Computed values

AlCu2Ti (P63/mmc), neutral vacancy on the copper sublattice, 32-atom supercell; HSE; density of states N(E) averaged over approximately E_F ± 0.4 eV: 0.355 states/eV per atom
Pd3Ta (P21/m); rMS-RPBEl; density of states N(E) averaged over approximately E_F ± 0.4 eV: 0.422 states/eV per atom
SnWS2Se2 (P-6m2), lead replacing tin, 1 out of 4; HSE06+D3(BJ); density of states N(E) averaged over approximately E_F ± 0.4 eV: 0.241 states/eV per atom
MnTa3Se8 (Imm2); r²SCAN (remark: not the ground state); density of states N(E) averaged over approximately E_F ± 0.4 eV: 0.392 states/eV per atom; spin polarisation in the vicinity of the Fermi level: -23.94 %; largest local spin magnetic moment μ_spin: 3.150 μB
V2TiWO8 (Cmmm), iron replacing vanadium, 1 out of 4; GGA-PBEsol (remark: doubtful); density of states N(E) averaged over approximately E_F ± 0.4 eV: 0.480 states/eV per atom; spin polarisation in the vicinity of the Fermi level: 4.37 %; total spin moment per cell: 5.763 μB; largest local spin magnetic moment μ_spin: 3.418 μB
RhIrBaB2 (I-4m2), sulfur replacing boron, 1 out of 10; r²SCAN; density of states N(E) averaged over approximately E_F ± 0.4 eV: 0.296 states/eV per atom
Al4Ga2N5As (Cm); r²SCAN+D3(BJ); density of states N(E) averaged over approximately E_F ± 0.4 eV: 0.030 states/eV per atom
Al4Pt3IrY2 (P-4m2), tin replacing aluminum (site 1 of 3), 1 out of 16; HSE12; density of states N(E) averaged over approximately E_F ± 0.4 eV: 0.403 states/eV per atom
Ca2SnBiO6 (R3), neutral Bi-on-Ca antisite (site 2 of 2), 30-atom cell; r²SCAN; density of states N(E) averaged over approximately E_F ± 0.4 eV: 0.094 states/eV per atom
MoTa7 (Cmmm), hafnium replacing tantalum (next to 8 Ta), dopant: Hf, 14.3%; rev-vdW-DF2; density of states N(E) averaged over approximately E_F ± 0.4 eV: 1.221 states/eV per atom
NbAsTe (C2/m), Mo substituting for Nb, 1 in 10; HSE; density of states N(E) averaged over approximately E_F ± 0.4 eV: 0.460 states/eV per atom
Cu2Pt7 (P-31m), nickel replacing copper, 1 out of 6; r²SCAN (remark: doubtful); density of states N(E) averaged over approximately E_F ± 0.4 eV: 0.992 states/eV per atom; total spin moment per cell: 2.11 μB; largest local spin magnetic moment μ_spin: 1.267 μB